DFT results

barium aluminum oxide (No. 182), P incorporated on the O sublattice (5-fold site), substituted fraction x = 1/24 by MACE-MPA-0 (machine-learned potential) -> ΔE_sub 6.4 eV
Ti3WRu2 (No. 123) by r²SCAN -> unit cell dimension a 3.081 angstrom, c-axis length 9.415 angstrom, crystallographic density Dx 9.839 g cm⁻³, mean distance to the closest neighbouring atom 2.674 angstrom, minimum atomic pair distance r_min 2.657 angstrom